| Compound | Space group | System | Functional | Remark | Result |
|---|---|---|---|---|---|
| a free-standing (001) film of 6 cation layers cut from polar orthorhombic (Pca21) ZrO2 | - | polar axis c, 1×2 cell, with 1 × (F⁻ added on the positive face and O replaced by F on the negative face) per 53 Å² cell | r²SCAN+rVV10 | not checked against measurements | ⟨M–F⟩ bond length of 2-coordinated F at the negative polar (P⁻) termination 2.18 Å; mean net atomic charge from Bader analysis for fluorine bonded to 2 cations on the face at the negative end of the polarisation -0.78 e; ⟨M–O⟩ bond length of 2-coordinated O at the negative polar (P⁻) termination 1.97 Å; mean net atomic charge from Bader analysis for oxygen bonded to 2 cations on the face at the negative end of the polarisation -1.23 e; ⟨M–O⟩ bond length of 3-coordinated O at the negative polar (P⁻) termination 2.14 Å; mean net atomic charge from Bader analysis for oxygen bonded to 3 cations on the face at the negative end of the polarisation -1.35 e |
| amorphous SiO2 | - | reaction Si-O + NH3 → Si-NH2 + H-O of one molecule with one Si-O bond, at one 1.61 Å bond picked as typical, with the attacked Si bonded to 4 O, and the leaving O to 2 Si at an angle of 158° to the bond, at the transition state | r²SCAN+rVV10 | a learned potential made the glass | net atomic charge on the attacked Si (Bader) 3.21 e; Bader charge q(O) of the leaving atom -1.51 e; Bader charge on the N atom of the molecule -1.52 e; QTAIM charge of the transferred H atom 0.57 e |
| gas-phase dissociative ionization e⁻ + GeMe3(NSi2H6) → GeMe2(NSi2H6) + CH3⁺ + 2 e⁻ | - | - | B2GP-PLYP-D3(BJ)//ωB97X-D3(BJ) | not checked against measurements | thermodynamic threshold (T = 0 K) 13.16 eV |
| B solute at the Σ9 (221)[1-10] STGB in fcc Cu | - | interstitial impurity, 1.3 impurity atoms per nm² | PBEsol + Landauer transport | the same calculation in r2SCAN missed its lab check on pure metals' clean boundaries; may not be converged | ΔγGB (specific resistance change from the clean GB) 0.010 fΩ m²; RA product 0.256 fΩ m²; average reflection probability R 22.6 %; areal Landauer conductance 0.8822 ×10¹⁵ S/m² |
| Cu-doped stepped Ir(211) (one substitutional dopant in the top plane) | - | - | rev-vdW-DF2 | - | Δz of Cu from the topmost clean-surface atoms (positive outward) 0.00 Å; displacement Δr of Cu from its nominal lattice site 0.00 Å; Cu–Ir nearest-neighbour distance 2.62 Å; partial charge on Cu from Bader analysis 0.23 e; largest shift in a host atom's position 0.05 Å |
| extra Cu atom in OSG (SiCOH) with a methyl group on every Si | - | charge state q = +1, lowest-energy site per supercell, averaged over supercells | DFT-r2SCAN | this method missed its lab check; the glass is a bond-switching model | nearest-neighbour distance from Cu 1.91 Å |
| Si2ON2 | Cmc21 | interstitial Al, with the pure elements as reservoirs | DFT-HSE06 | a lower state may be missing; not checked against measurements | E_form at the VBM (q = -3) 20.21 eV |
| tetragonal (P42/nmc) phase of Hf0.5Zr0.5O2 doped with Ga on 6.25% of cation sites, with 1.56% of the O sites vacant for charge compensation | - | lattice-matched to the polar phase's (111) plane under +1% biaxial strain, own minimum-energy orientation, cation disorder from a single Hf15Zr15Ga2O63 SQS | DFT-r2SCAN | not checked against measurements; the tetragonal cell is distorted, and is tetragonal only on average | short lattice constant of the pseudocubic cell 5.077 Å; intermediate pseudocubic lattice parameter 5.088 Å; longest cell edge in the pseudocubic setting 5.218 Å |